Simulation summary

La₂Mg₂Sb₃ in C2/m was studied in r2SCAN+rVV10, where its mean Bader basin volume (La) equals 25.3 Å³, its mean Bader basin volume (Mg) equals 7.4 Å³ and its mean Bader basin volume (Sb) equals 47.3 Å³.
Within r²SCAN, Hf2AuAl2 in C2/m is found to have a calculated band gap with spin-orbit coupling of 0.00 eV.
Within r²SCAN, Na₂Cd(SO₄)₂ in C2/c is found to have a mean electron mass of 0.58 electron masses.
Cs2IF in P4/nmm was studied in HSE06, where its calculated band gap equals 5.2 eV.